Calculated properties

scalar-relativistic MP2 run on an isolated pair of neutral Fe and Ir atoms, lowest electronic state found, head-on collision, by centre-of-mass energy (remark: not checked against measurements; lacks spin-orbit coupling, which matters here) finished: r_min(E = 1 eV) = 1.722 angstrom, r_min(E = 3 eV) = 1.655 angstrom, r_min(E = 100 eV) = 1.060 angstrom